Simulation summary

Calculations on HfRh2Pd in P4/mmm with r2SCAN-L yield an average volume per atom of 15 Å³/atom.
Calculations on Sc2NiPtSb2 in P-4m2 with DFT (PBEsol) yield an average volume per atom of 20 Å³/atom.
Calculations on trigonal Sn3S2Se2Te2 in P3m1, no. 156 with rVV10 yield an average volume per atom of 28 Å³/atom.
With r2SCAN meta-GGA, we obtain for orthorhombic Cd3Hg2S2Te3 in Imm2, no. 44 an average volume per atom of 31 Å³/atom.